First-principles data

When an O atom (bonded to S, and to Si of the surface; one of 2 alike) of intact adsorbed SO2 on bare Si(100) p(2×2) surface with tilted dimers (surface coverage 0.85 nm⁻²) is calculated with PBEsol ΔSCF on r2SCAN+rVV10 geometries (remark: not checked against measurements), the EB(O 1s) − EB(O 1s, O bonded to S in SO2 gas) is -3.13 eV. We ran r2SCAN ΔSCF on a F-on-O substitution in hexagonal lanthanum oxide (charge +1, on the O site with 6 La at 2.73 Å, atom: O with 4 La at 2.31 to 2.46 Å, 5.1 Å from the defect) (remark: such values missed their lab check) and found that its ΔEB(O 1s) relative to the same site in the perfect lattice is 0.21 eV, its O 1s core-level binding energy shift relative to the average over O sites in the perfect crystal is 0.34 eV, its initial-state term of ΔEB(O 1s) (defective minus perfect crystal, same site) is 0.18 eV and its final-state contribution to the O 1s core-level shift relative to the same site in the perfect crystal is 0.03 eV.